Calculated properties

We ran r2SCAN+rVV10 on the reaction Si-O + H2S → Si-SH + H-O of one molecule with one Si-O bond in amorphous phosphosilicate with a 1:8 phosphorus-to-silicon atom ratio (represented by Si₃₂P₄O₇₄) (at one 1.62 Å bond picked for a low transition state, with the attacked Si bonded to 4 O, and the leaving O to 2 Si at an angle of 132° to the bond, in the product) (remark: the glass is a bond-switching model) and found that its Si–O distance (attacked atom to leaving atom) is 2.60 Å, its Si(attacked)–S(molecule) distance is 2.12 Å, its S–H distance (S from the molecule, H the transferred atom) is 2.48 Å and its distance between the leaving O and the transferred H is 0.97 Å.
When the reaction Si-O + H2 → Si-H + H-O of one molecule with one Si-O bond in amorphous SiO2 of ordinary density, built by bond switching (at one 1.61 Å bond picked as typical, with the attacked Si bonded to 4 O, and the leaving O to 2 Si at an angle of 146° to the bond, with the molecule beside it, before it reacts) is calculated with r2SCAN+rVV10 (remark: the glass is a bond-switching model), the Si–O distance (attacked atom to leaving atom) is 1.60 Å, the internuclear distance r between the target silicon and the molecule's hydrogen atom that attacks it is 3.40 Å, the distance d(H–H) between the molecule's attacking atom and the atom being transferred is 0.74 Å and the distance between the leaving O and the transferred H is 2.31 Å.
When the reaction Si-O + HF → Si-F + H-O of one molecule with one Si-O bond in a-La₂Si₂O₇ (at one 1.61 Å bond picked as typical, with the attacked Si bonded to 4 O, and the leaving O to 1 Si and 3 La at angles of 94°, 96° and 145° to the bond, with the molecule beside it, before it reacts) is calculated with r2SCAN+rVV10 (remark: a learned potential made the glass; other bonds change too), the Si–O distance (attacked atom to leaving atom) is 1.61 Å, the Si(attacked)–F(molecule) distance is 3.62 Å, the F–H distance (F from the molecule, H the transferred atom) is 1.04 Å and the distance between the leaving O and the transferred H is 3.20 Å.